Q: What does DFT-r2SCAN give for Be at the coincidence-site interface joining Mo(001) to TiN(001) (Γ = 1/0.79 atoms/nm², 8:9 interface supercell, twisted by 45°, TiN lattice strained -0.7% and -0.7%) (remark: not checked against measurements; an idealized interface, with no sites tried inside the TiN)?
A: The free-surface segregation energy from a substitutional site in bulk Mo (negative if bound) (solute on the Mo fracture surface) is -1.55 eV.

Task: estimate the DFT-HSE06 result for substitutional Sn next to substitutional Be (Sn_C–Be_C) in cubic diamond (C) (most stable geometry for each charge state).
Answer: lowest principal value of the elastic dipole (positive if it expands the crystal) (charge -1, Fermi level at the valence band top) 38.7 eV, middle principal value of the elastic dipole (positive if it expands the crystal) (charge -1, Fermi level at the valence band top) 59.1 eV and highest principal value of the elastic dipole (positive if it expands the crystal) (charge -1, Fermi level at the valence band top) 59.1 eV

Q: What does r2SCAN + T-matrix and Boltzmann transport give for Zr substituting for Al (Zr_Al) in α-Al2O3 (space group R-3c, rhombohedral) (charge state 0, 1 unpaired electron, defect density 1e20 cm⁻³, isotropic average) (remark: this method missed its lab check; leaves out scattering by the defect's spin or reorientation)?
A: The lattice thermal conductivity at 300 K (free paths limited by boundaries to 20 nm) is 10.6 W/(m K), the lattice thermal conductivity at 300 K (free paths limited by boundaries to 100 nm) is 15.8 W/(m K) and the lattice thermal conductivity at 300 K (free paths limited by boundaries to 1000 nm) is 22.4 W/(m K).

Q: What does r2SCAN on HSE06 geometries give for an O self-interstitial next to W substituting for Hf (O_i–W_Hf) in ordered Hf0.5Zr0.5O2 (space group Pc, monoclinic) (polar orthorhombic phase, Hf and Zr in alternate (001) planes, charge -2, spin 1, about C1 symmetry, nucleus: Zr with 8 O at 2.06 to 2.87 Å, 3.51 Å from the atom with the most spin) (remark: hardly checked against measurements for such a metal; the isotropic part lacks core polarization; in a test radical the isotropic part was over 25% off the all-electron value)?
A: The axial ⁹¹Zr hyperfine coupling b (A∥ = a + 2b) is -0.26 MHz.

Q: What does optB88-vdW//rev-vdW-DF2 give for MoF5* dissociation to MoF4* + F* on NH/Mo(110) with 10.7 NH species/nm² (A = 1.12 nm²) (remark: the same calculation in rev-vdW-DF2 missed its lab check on clean surfaces' barriers; the layer rearranges into a higher form than its reference, and a lower one may exist; an adsorbed state may be short-lived; it may split as it lands; the barrier may be too high, as the path starts above the reactants' lowest state; the saddle has no imaginary mode on a rigid slab)?
A: The activation barrier from the adsorbed reactant is 0.58 eV.

Q: What does HSE06-D3(BJ)//r2SCAN+rVV10 give for the reaction CoCp2 → Co(C5H5)* + C5H5* (dissociative adsorption) on bare Si(100), with buckled dimers (p(2×2)) (surface supercell of 1.18 nm²) (remark: not checked against measurements)?
A: The adsorption energy before reaction (negative if bound) is -2.31 eV and the reaction energy (from the separated reactants to the product, at the best site found) is -2.66 eV.

Task: estimate the DD-PBE0 on HSE06 geometries result for a N-on-O antisite next to C substituting for N (N_O–C_N) in sinoite (Si2N2O) (charge +1, spin 1/2, about C1 symmetry, nucleus: Si with 1 O at 1.64 Å, 2 N at 1.70 to 1.71 Å and 1 C at 2.02 Å, 3.15 Å from the atom with the most spin).
Answer: net spin on the atom (in its Voronoi cell) 0.057 electrons

Q: What does PBEsol on HSE06 geometries give for an O vacancy with added NH (charge 0; 0.1 Å into the amorphous In3GaZn2O8 from the interface; nearest its centre are H at 0.5 Å, N at 0.5 Å and Zn at 2.0 Å) in a stack of amorphous HfO2 on amorphous In3GaZn2O8 (remark: atoms' shifts narrowly missed their lab check; one small model of the interface; a lower structure may be missing)?
A: The initial-state O 1s binding-energy shift caused by the defect (one atom 2.9 Å from the defect's centre, the higher in value of 2 sorts there) is 0.09 eV, the initial-state In 3d binding-energy shift caused by the defect (one atom 3.0 Å from the defect's centre) is 0.03 eV, the initial-state O 1s binding-energy shift caused by the defect (mean over 2 atoms 3.2 Å from the defect's centre) is -0.06 eV, the initial-state Zn 2p binding-energy shift caused by the defect (one atom 3.2 Å from the defect's centre) is 0.03 eV, the initial-state Hf 4f binding-energy shift caused by the defect (one atom 3.3 Å from the defect's centre) is 0.00 eV and the initial-state Zn 2p binding-energy shift caused by the defect (one atom 3.5 Å from the defect's centre) is 0.09 eV.

Q: What does rev-vdW-DF2 give for SiClI2* → SiI2* + Cl* on Si/Ti-terminated Ti5Si3(0001) (remark: this method missed its lab check; the program warned about an electronic state; an earlier saddle may be higher; further bonds break past the saddle)?
A: The activation barrier from the adsorbed reactant is 0.17 eV.

Q: What does transition-state theory on RPBE//r2SCAN+rVV10 give for the reaction AlMe2(OiPr) → AlMe(OiPr)* + Me* (dissociative adsorption) on bare HfO2(-111) (monoclinic) (simulation cell of area 1.31 nm²) (remark: r2SCAN+rVV10 missed its lab check on barriers; a lower path may exist)?
A: The log10 of the rate constant of crossing the barrier in s⁻¹ (from the adsorbed state, 100 °C) is 1.7, the log10 of the rate constant of crossing the barrier in s⁻¹ (from the adsorbed state, 200 °C) is 4.0, the log10 of the rate constant of crossing the barrier in s⁻¹ (from the adsorbed state, 300 °C) is 5.5 and the log10 of the rate constant of crossing the barrier in s⁻¹ (from the adsorbed state, 400 °C) is 6.6.

Task: estimate the r2SCAN-D4/SMD//B3LYP-D4 result for aqueous-phase oxidative attack of H2O2 on the Ge–Ge bond of a Ge(GeH3)(OH)F-GeH3 cluster representing germanium (with 3 extra water molecules treated explicitly, 1 mol L⁻¹ etchant, oxidation via a multistep mechanism) (remark: this method missed its lab check; ωB97M-V's barriers for Ge and SiGe are far above those from measured etch rates).
Answer: Gibbs energy barrier at 25 °C (largest rise from the reactants or any minimum reached first) 69.6 kJ/mol and log10 of the Eyring rate per bond in s⁻¹ (25 °C, 1 mol/L of etchant) 0.6

Q: What does HSE06 ΔSCF on r2SCAN geometries give for Cu substituting for Zn (Cu_Zn) in ZnSe (charge -1, atom: Zn with 4 Se at 2.42 to 2.47 Å, 4.0 Å from the defect) (remark: such values missed their lab check, which had only other elements)?
A: The core-level Zn 2p binding-energy shift (relative to the perfect crystal) is -0.41 eV.

Task: estimate the r2SCAN ΔSCF result for an In atom (neighbours O at 2.12, 2.15, 2.15, 2.17 and 2.19 Å; nearest metal Zn at 3.26 Å) in In-Zn-O in the amorphous phase (In:Zn at. ratio 1:1) (pristine structure from quench run 7) (remark: not checked against measurements; a learned potential made the glass).
Answer: core-level In 3d binding-energy shift (relative to its element's mean in the defect-free film) -0.16 eV

Task: estimate the RPBE result for C segregant at the coincidence interface between Mo(110) and β-Si3N4(0001) (Γ = 1/1.05 atoms/nm², 15:2 interface supercell, twisted by 19.5°, Si3N4 lattice strained 3.6% and 1.5%) (remark: the same calculation in r2SCAN missed its lab check; an idealized interface, with no sites tried inside the Si3N4; a lower structure may exist; the fracture surfaces are metastable; the parted face has a broken bond, near which the guest sits; includes a transfer of charge that parted faces wouldn't have).
Answer: Rice-Wang change in the work of separation per solute atom (negative if embrittling) (solute on the Si3N4 fracture surface) 0.36 eV

Q: What does HSE06-D3(BJ)//r2SCAN+rVV10 give for the reaction C3H8(g) → CH(CH3)2* + H* (dissociative adsorption; CH(CH3)2 goes to the Al atom and H to the N atom) at two top atoms that face each other across a trough (bare Al and bare N) on pristine (10-10) facet of AlN (simulation cell of area 1.23 nm²) (remark: its k-points omit Γ, so the gap may be too wide)?
A: The calculated gap of the thin slab with its surface states (before the step) is 4.17 eV, the highest occupied level of the slab (before the step, relative to vacuum) is -6.33 eV, the lowest unoccupied level of the slab (before the step, relative to vacuum) is -2.16 eV, the calculated gap of the thin slab with its surface states (at the transition state) is 3.74 eV and the calculated gap of the thin slab with its surface states (with the products adsorbed) is 3.36 eV.

Task: estimate the r2SCAN+rVV10 on rescaled r2SCAN geometries result for I trapped at a vacancy in Pd (space group Fm-3m) (vacancies in equilibrium, under 1 bar of I2, if no compound forms) (remark: not checked against measurements; run without spin, though r2SCAN would give the crystal moments).
Answer: log10 of the solubility in I atoms per host atom (100 °C) -8.7, log10 of the solubility in I atoms per host atom (400 °C) -6.7 and log10 of the solubility in I atoms per host atom (800 °C) -5.7

Task: estimate the optB88-vdW//rev-vdW-DF2 result for WO2Cl2* dissociation into WO2Cl* and Cl* on the Si-terminated (112) surface of tetragonal WSi2 with 5.6 preadsorbed I atoms per nm² (A = 1.24 nm²) (remark: the same calculation in rev-vdW-DF2 missed its lab check on clean surfaces' barriers; the saddle has no imaginary mode on a rigid slab; the surface itself rearranges; counts from the reactant's rearranged layer; the top may be too high, as its layer is in a higher form than the reactant's; may include a further rebuilding of the surface).
Answer: energy of the transition state relative to the gas-phase reactant -0.71 eV and energy of the transition state less that on the clean surface, both relative to the gas 1.53 eV

Q: What does rev-vdW-DF2 give for the band of the wag of CH2 bonded to C and Si (mixed with the bend of NH bonded to two Si; one mode per cell) at the reacting site after the step N-H* + Si(nPr)(OMe)3 → N-Si(nPr)(OMe)2* + MeOH on β-Si3N4(0001) with 6.0 NH2 and 6.0 NH per nm² (1.5 nm² cell) (remark: such values missed their lab check in r2SCAN+rVV10; the product may have lower forms)?
A: The harmonic wavenumber is 1184 cm-1.

Task: estimate the rev-vdW-DF2 result for an ordered monolayer of the phosphonic acid C12H24F3O3P (R-PO(OH)2 → RPO3H* + ½ H2, R = 12,12,12-trifluorododecyl) on (111) face of bare rhodium (surface density 4.02 molecules per nm², 1 in each cell) (remark: this kind of calculation missed its lab check; such changes were mostly too negative).
Answer: change in work function on coating -0.70 eV

Task: estimate the r2SCAN+rVV10 on rescaled rev-vdW-DF2 geometries result for one Pd atom filling a single Mo vacancy 2.4 Å beneath the Si-terminated (110) facet of Mo3Si (remark: the same calculation in rev-vdW-DF2 missed its lab check on pure metals).
Answer: substitution energy (Pd taken from solid Pd, Mo returned to solid Mo) 0.98 eV and segregation energy (from the like site 4.1 Å deep, negative if this site is favored) -0.42 eV

Task: estimate the HSE06-D3(BJ)//r2SCAN+rVV10 with a CCSD(T) cluster correction result for the reaction O-SiMe(NMe2)2* + H2O → O-SiMe(NMe2)(OH)* + HNMe2 (co-reactant's ligand exchange; following O-H* + SiMe(NMe2)3 → O-SiMe(NMe2)2* + HNMe2; the grafted Si is bonded to one O of the surface) on α-cristobalite SiO2(101) with a single-silanol surface concentration of 4.9 × 10¹⁴ cm⁻² (simulation cell of area 1.63 nm²) (remark: not checked against measurements; the by-product is still bonded).
Answer: reaction energy (from the separated reactants to the adsorbed products, before desorption) 0.20 eV

Q: What does DFT-HSE06 give for an O monovacancy next to La substituting for Hf (V_O–La_Hf) in hafnon (HfSiO4) (charge -2, spin 1/2, about Cs symmetry, nucleus: O with 1 Si at 1.60 Å, 1 Hf at 2.06 Å and 1 La at 2.62 Å, 4.63 Å from the atom with the most spin)?
A: The net p spin on the atom (in its PAW sphere) is 0.003 electrons.

Q: What does DD-PBE0 on HSE06 geometries give for Li substituting for Zn next to Ag substituting for Zn (Li_Zn–Ag_Zn) in ZnO (charge -1, spin 1/2, about Cs symmetry, nucleus: Zn with 4 O at 1.94 to 1.99 Å, 3.0 Å from the atom with the most spin, mean of 2 alike)?
A: The quadrupole coupling eQVzz/h of ⁶⁷Zn is -9.27 MHz and the net spin on the atom (in its Voronoi cell) is 0.004 electrons.

Q: What does DFT-HSE06 give for Au substituting for Zr (Au_Zr) in baddeleyite (ZrO2) (charge +2, spin 1/2, about C1 symmetry, nucleus: O with 3 Zr at 2.07 to 2.13 Å, 2.66 Å from the atom with the most spin) (remark: the sign means little, as η is near 1)?
A: The quadrupole coupling eQVzz/h of ¹⁷O is -0.56 MHz and the field-gradient asymmetry η is 0.96.

Task: estimate the r2SCAN-D4/SMD//B3LYP-D4 result for the cleavage of the In–O bond by H2SO4 in water for the In(OH)2(H2O)-OIn(OH)2(H2O) cluster model of In2O3 (3 additional explicit water molecules, 1 M preassociated etchant, incoming ligand binds to the metal first) (remark: this method missed its lab check; includes the metal's uptake of water; the metal may hold too few waters; forms with a further bridge, which can be much lower, were left out).
Answer: Gibbs energy of the intermediate relative to the separated reactants (with the bond whole and a new group other than water on the metal, 25 °C) -159.1 kJ/mol, Gibbs energy of the second transition state relative to the separated reactants (In-O breaks, 25 °C) -106.4 kJ/mol and Gibbs energy of the product complex relative to the separated reactants (25 °C) -124.2 kJ/mol

Q: What does r2SCAN+rVV10 give for a tetragonal P4mm PbTiO3(001) slab between two Ni-terminated NiAl(001) contacts held at the same potential (16-cation-plane film, TiO2-terminated at the bottom and PbO-terminated at the top, NiAl (CsCl type) strained to the film in-plane lattice, sharp interfaces, single domain, polarization down, away from the top electrode) (remark: not checked against measurements)?
A: The out-of-plane strain in the film's middle (relative to the bulk at the same in-plane lattice) is -3.1 % and the mean out-of-plane polar cation-anion offset in the bulk is 0.41 Å.

Q: What does r2SCAN ΔSCF give for an In atom (neighbours O at 2.04, 2.06, 2.16, 2.33, 2.33 and 2.37 Å; nearest metal Ga at 3.16 Å) in a-InGaZnO (In:Ga:Zn = 1:2:1) (pristine structure from quench run 8) (remark: not checked against measurements; a learned potential made the glass)?
A: The core-level In 3d binding-energy shift (relative to its element's mean in the defect-free film) is 0.07 eV.

Task: estimate the DD-r2SCAN result for a C monovacancy next to N substituting for C (V_C–N_C) in 4H-SiC (space group P6_3mc, hexagonal) (hk configuration on the C sublattice, M = 0 μB (q = +1) and 1 μB (q = 0), metastable geometry in the +1 charge state).
Answer: mass-weighted displacement ΔQ between the charge states (+1/0) 1.64 amu^½ Å and largest displacement of an atom between the charge states (+1/0) 0.22 Å

Task: estimate the B3LYP-D4/C-PCM result for the second intermediate in the aqueous cleavage of the Si-B bond of SiH2(OH)-BH3⁻ (a cluster model of boron-doped silicon) by F⁻ with NH4⁺ (3 further explicit waters, etchant at 1 mol/L, its parts already together, direct path with no adduct; at this point: with the bond whole).
Answer: Si-B distance (bond to the leaving group) 2.391 Å

Task: estimate the ωB97M-V/SMD//B3LYP-D4 result for the aqueous-phase reaction of H2O with Si(OH)3-SiF3 (Si cluster model) that breaks the Si-Si bond (3 additional explicit water molecules, pure water, associative mechanism) (remark: this method missed its lab check).
Answer: electronic energy of the product complex relative to the separated reactants -160.1 kJ/mol

Q: What does DFT-r2SCAN give for I at a vacancy trap on the Al sublattice of RhAl (space group Pm-3m, cubic) (iodine with 8 Rh and 6 Al in its coordination shell)?
A: The Bader charge of I is 0.02 e and the Bader volume of I is 17.9 Å³.

Task: estimate the DFT-PBEsol result for an ordered substitutional alloy with Mn occupying 1/8 of the Ga sites in GaAs (space group F-43m, cubic) (electrically neutral F-43m cell of Ga7MnAs8, shear loading along [11-2] on (111), fully relaxed apart from the imposed shear).
Answer: true shear stress (at 1.4% shear strain) 0.36 GPa, true shear stress (at 3.5% shear strain) 0.87 GPa, true shear stress (at 7% shear strain) 1.63 GPa, true shear stress (at 10.5% shear strain) 2.30 GPa, true shear stress (at 14% shear strain) 2.90 GPa and true shear stress (at 17.5% shear strain) 3.43 GPa